First-principles data

Ru2CoPtNi2Al6 (I4mm, tetragonal) was studied in HSE06, where its magnetic moment equals 0.06 μB/atom.

Cu2MnSiSe4 (I-42m) (+0.8% biaxial strain in the (001) plane) was studied in M06-SX, where its magnetic moment equals 0.62 μB/atom.

CoNi5 (P-6m2, hexagonal) was studied in PBEsol, where its magnetic moment equals 0.82 μB/atom.

Within HSE06, Eu2Fe4AsP3 (Amm2, orthorhombic) (on the lattice of Eu2Pd4AsP3) is found to have a magnetic moment of 2.58 μB/atom.

Within TM, Ni4SnSiO8 (F-43m) (at 8 GPa) is found to have a magnetic moment of 0.57 μB/atom.

Within PBEsol+SOC, ilmenite-type MnSnO3 (R-3) (remark: not the ground state) is found to have a magnetic moment of 1.00 μB/atom.

K2MoOF5 (I4mm, tetragonal) was studied in LDA+U+SOC, where its magnetic moment equals 0.11 μB/atom.

Within AM05, rutile VO2 (P42/mnm, tetragonal) is found to have a magnetic moment of 0.33 μB/atom.

In experiments on MnNi2Ga (Fm-3m), the saturation moment per atom is 1.04 μB (L21, spontaneous magnetisation at 4.2 or 5 K). Within N12, cubic Heusler MnNi2Ga is found to have a magnetic moment of 0.95 μB/atom.

Within r2SCAN, CoMn (Pm-3m, cubic) is found to have a magnetic moment of 2.02 μB/atom.

Within PBEsol, SmGaSe2 (Pm, monoclinic) is found to have a magnetic moment of 1.34 μB/atom.

Within HSE06, AgCuAsO4 (I-4, tetragonal) (+1.5% shear strain between [100] and [001]) (remark: doubtful: it relaxed to a cell whose proportions differ from the given one's by over 8%) is found to have a magnetic moment of 0.14 μB/atom.